DFT results

Within r2SCAN with HSE06 band edges, the interface between YZn and 4H-SiC (000-1) (remark: this method failed its lab check) is found to have an Ec − EF at the interface of 2.24 eV and an EF − Ev at the interface of 0.90 eV.
fluorite-type DyH2 (111) on top of cubic SnF3 (111) was studied in r2SCAN+rVV10, where its minimum interfacial distance equals 2.09 Å and its dipole potential step across the interface equals -1.95 eV.
Within r2SCAN+rVV10, cubic VH2 (111) on top of rhombohedral YOF (0001) (remark: this method failed a lab check: work of separation) is found to have an ideal work of separation of 0.32 J/m^2.
monoclinic MnPS3 (001) contacted by rhombohedral Pt3Te4 (0001) was studied in r2SCAN+rVV10 with HSE06 band edges (remark: this method failed a lab check: a barrier's change between two metals on one substrate), where its Ec − EF at the interface equals 0.94 eV and its EF − Ev at the interface equals 2.05 eV.
In0.75Ga0.25As/GaAs0.5Sb0.5 on InP(001) was studied in HSE06 + spin-orbit coupling, where its electron barrier from In0.75Ga0.25As into GaAs0.5Sb0.5 equals 0.588 eV, its hole barrier from In0.75Ga0.25As into GaAs0.5Sb0.5 equals -0.295 eV, its theoretical Eg(In0.75Ga0.25As) equals 0.448 eV and its theoretical Eg(GaAs0.5Sb0.5) equals 0.741 eV.
TiO2 (101) [P4_2/mnm] on top of trigonal SrSb2O6 (11-20) was studied in r2SCAN+rVV10, where its ideal work of separation equals 1.50 J/m^2, its minimum interfacial distance equals 1.91 Å and its dipole potential step across the interface equals 0.73 eV.
Within r2SCAN+rVV10, cubic BN (110) on top of fcc Cu (110) (remark: an idealized interface; this method failed its lab check) is found to have a reciprocal of the relaxed-ion interface capacitance per unit area of -3.8 m²/F and a relaxed-ion equivalent oxide thickness change ΔEOT of -1.3 Å.
rhombohedral Fe2O3 (0001) contacted by tetragonal MoSi2 (110) was studied in r2SCAN+rVV10 with HSE06 band edges (remark: this method failed a lab check: a barrier's change between two metals on one substrate), where its Ec − EF at the interface equals 1.08 eV and its EF − Ev at the interface equals 2.36 eV.
Within r2SCAN with HSE06 band edges, Nb3Ba on a-Al2O3 (remark: a learned potential made the glass; doubtful) is found to have an EF − Ev at the interface of 5.152 eV.
Within dielectric-dependent PBE0, an a-Hf0.8Ga0.2O1.9/InAlAs2 gate stack (remark: a learned potential made the glass; this method failed its lab check) is found to have a theoretical electronic band gap of the insulating layer of 5.718 eV.
I-42d MgGeAs2(100) on Fm-3m ZrO2(111) was studied in r2SCAN+rVV10, where its ideal work of separation equals 0.87 J/m^2, its minimum interfacial distance equals 1.97 Å and its dipole potential step across the interface equals 0.60 eV.
the ZrSiTe–monolayer ZrS2 interface was studied in r2SCAN+rVV10 with HSE06 band edges (remark: this method failed a lab check: a barrier's change between two contacts, against spectra), where its Ec − EF at the interface equals 0.282 eV and its EF − Ev at the interface equals 1.704 eV.
cubic InSb (100) contacted by cubic TaN (100) was studied in r2SCAN+rVV10 with HSE06 band edges (remark: this method failed a lab check: a barrier's change between two metals on one substrate), where its Ec − EF at the interface equals -0.08 eV and its EF − Ev at the interface equals 0.17 eV.
the polar orthorhombic hafnia-structured ZrO2 (210)–In (101) interface was studied in r2SCAN+rVV10 (remark: this method failed a lab check: a work of adhesion's change between two substrates), where its ideal work of separation equals 0.71 J/m^2, its work of adhesion (lesser of the work of separation and twice the metal surface energy) equals 0.71 J/m^2 and its equilibrium wetting angle θeq equals 68 degrees.
tetragonal FePt (100) on top of cubic BP (110) was studied in r2SCAN+rVV10 (remark: this method failed a lab check: work of separation), where its ideal work of separation equals 3.29 J/m^2.
Within r2SCAN+rVV10, P63/mmc WB2(0001) on P-6m2 GaSe(0001) is found to have a minimum interfacial distance of 2.60 Å and a dipole potential step across the interface of 0.40 eV.